crystal  space group  case  functional  DOS within ~0.4 eV of E_F [states/eV per atom]  spin polarization around the Fermi energy [%]  total magnetic moment per cell [μ_B]  largest on-site spin moment [μ_B]
MnNi6Zn  #187  neutral interstitial O, supercell of 24 atoms  DFT (r2SCAN)  0.737  -45.11  20.71  3.622
MnPtCu2  #139  Ga incorporated on the Cu sublattice, 25% Ga-doped  WC  0.368  -13.61  8.042  3.647